Simulation summary

Cl-passivated Si(001)-(2×1) with +1.5% biaxial in-plane strain, reaction GeH4(g) + Cl* → H* + GeH3Cl(g) (exchange with a surface group; the two bonds swap partners) at a surface Si atom, in-plane supercell area 2.44 nm² by transition-state theory on HSE06-D3(BJ)//r2SCAN+rVV10 (remark: not checked against measurements) → log10 r (r in s⁻¹ per free site), from the gas phase at 1 Torr and 400 °C -7.6, log10 r (r in s⁻¹ per free site), from the gas phase at 1 Torr and 600 °C -5.1, log10 r (r in s⁻¹ per free site), from the gas phase at 1 Torr and 800 °C -3.5, log10 r (r in s⁻¹ per free site), from the gas phase at 1 Torr and 1000 °C -2.3
Cl-covered Si(001)-2×1, reaction SiCl2(g) + Cl* → SiCl3* (insertion in a surface bond) at a surface Ge atom next to Si, 2.36 nm² cell by transition-state theory on HSE06-D3(BJ)//r2SCAN+rVV10 (remark: not checked against measurements) → log10 r (r in s⁻¹ per free site), from the gas phase at 1 Torr and 400 °C 2.0, log10 r (r in s⁻¹ per free site), from the gas phase at 1 Torr and 600 °C 1.9, log10 r (r in s⁻¹ per free site), from the gas phase at 1 Torr and 800 °C 1.8, log10 r (r in s⁻¹ per free site), from the gas phase at 1 Torr and 1000 °C 1.8, lg(k/s⁻¹), adsorbed state → TS, at 400 °C 10.1, lg(k/s⁻¹), adsorbed state → TS, at 600 °C 10.5
clean Ge0.875Sn0.125(001)-(2×1) strained to Ge (−1.9%), reaction PH3(g) → PH2* + H* (dissociative adsorption) at the two atoms of one dimer (bare Ge and bare Ge), in-plane supercell area 2.56 nm² by transition-state theory on HSE06-D3(BJ)//r2SCAN+rVV10 (remark: r2SCAN+rVV10 missed its lab check on barriers; one random arrangement of the alloy) → log10 r (r in s⁻¹ per free site), from the gas phase at 1 Torr and 300 °C 3.1, log10 r (r in s⁻¹ per free site), from the gas phase at 1 Torr and 400 °C 2.9, log10 r (r in s⁻¹ per free site), from the gas phase at 1 Torr and 500 °C 2.9, lg(k/s⁻¹), adsorbed state → TS, at 300 °C 4.4, lg(k/s⁻¹), adsorbed state → TS, at 400 °C 5.6, lg(k/s⁻¹), adsorbed state → TS, at 500 °C 6.5
amorphous Al2O3 with 7.2 F per nm², ligand transfer F* + SnCl4 → Cl* + SnFCl3, which hands Cl to a top Al atom (originally bonded to 2 O and 2 F), 1.11 nm² cell by transition-state theory on r2SCAN+rVV10 (remark: this method missed its lab check on barriers; a higher saddle may lie on the way; a lower path may exist; one patch of a glass that a learned potential made; the products lie above the transition state; the surface is metastable, as it has a lower form) → log10 r (r in s⁻¹ per free site) from the gas phase at 1 Torr, 150 °C -0.1, log10 r (r in s⁻¹ per free site) from the gas phase at 1 Torr, 250 °C -0.1, log10 r (r in s⁻¹ per free site) from the gas phase at 1 Torr, 350 °C -0.1, log10 of the rate coefficient in s⁻¹ for crossing the activation barrier from the adsorbed state, 150 °C 4.0, log10 of the rate coefficient in s⁻¹ for crossing the activation barrier from the adsorbed state, 250 °C 5.5, log10 of the rate coefficient in s⁻¹ for crossing the activation barrier from the adsorbed state, 350 °C 6.5